DFT results

[r²SCAN] Ca₇Ag₂₄BeF₄₈ (Cm) (remark: the magnetic order is undecided): largest atom-resolved magnetic moment = 0.48 μ_B, volume magnetization μ0M = 0.08 T, ferromagnetic stabilization energy relative to the lowest competing magnetic order = -1 meV per magnetic atom
[r²SCAN] CaCoO(AsO₄) (C2/c): largest atom-resolved magnetic moment = 2.68 μ_B, volume magnetization μ0M = 0.00 T, ferromagnetic stabilization energy relative to the lowest competing magnetic order = -231 meV per magnetic atom
[r2SCAN+rVV10] KSr3Cu3Si5 (P3m1) (remark: the magnetic order is undecided): largest atom-resolved magnetic moment = 0.08 μ_B, volume magnetization μ0M = 0.03 T, magnitude of the spin polarization at the Fermi level = 20 %
[r²SCAN] Ni₃Zn (Pm3̄m): largest atom-resolved magnetic moment = 0.54 μ_B, volume magnetization μ0M = 0.39 T, magnitude of the spin polarization at the Fermi level = 57 %, ferromagnetic stabilization energy relative to the lowest competing magnetic order = 49 meV per magnetic atom
[r²SCAN] Ag16FeAl7B8O32 (P1) (remark: the magnetic order is undecided): largest atom-resolved magnetic moment = 3.63 μ_B, volume magnetization μ0M = 0.08 T, ferromagnetic stabilization energy relative to the lowest competing magnetic order = 0.0 meV per magnetic atom
[r²SCAN] Mn₄FeGeB₂ (I4/mcm): largest atom-resolved magnetic moment = 2.62 μ_B, volume magnetization μ0M = 1.65 T, magnitude of the spin polarization at the Fermi level = 26 %, ferromagnetic stabilization energy relative to the lowest competing magnetic order = 23 meV per magnetic atom
[r²SCAN] Mn₁₁Co₃Au₆ (P4mm): largest atom-resolved magnetic moment = 3.93 μ_B, volume magnetization μ0M = 0.19 T, magnitude of the spin polarization at the Fermi level = 40 %, ferromagnetic stabilization energy relative to the lowest competing magnetic order = -120 meV per magnetic atom
[r²SCAN] CaY6TcSi8O28 (P1) (remark: the magnetic order is undecided): largest atom-resolved magnetic moment = 1.76 μ_B, volume magnetization μ0M = 0.06 T, ferromagnetic stabilization energy relative to the lowest competing magnetic order = 0.0 meV per magnetic atom
[r²SCAN] Ti4SiSb2 (I4/mcm) (remark: the magnetic order is undecided): largest atom-resolved magnetic moment = 0.30 μ_B, volume magnetization μ0M = 0.00 T, magnitude of the spin polarization at the Fermi level = 0.00 %, ferromagnetic stabilization energy relative to the lowest competing magnetic order = -3 meV per magnetic atom
[r2SCAN+U] V₃O₄ (P1): largest atom-resolved magnetic moment = 2.13 μ_B, volume magnetization μ0M = 0.00 T, ferromagnetic stabilization energy relative to the lowest competing magnetic order = -150 meV per magnetic atom
[r²SCAN] Ca₄Ru₆O₁₉ (I23): largest atom-resolved magnetic moment = 1.34 μ_B, volume magnetization μ0M = 0.00 T, ferromagnetic stabilization energy relative to the lowest competing magnetic order = -164 meV per magnetic atom
[r²SCAN] Co₇Zn₂ (C2/m): largest atom-resolved magnetic moment = 1.91 μ_B, volume magnetization μ0M = 1.42 T, magnitude of the spin polarization at the Fermi level = 67 %, ferromagnetic stabilization energy relative to the lowest competing magnetic order = 49 meV per magnetic atom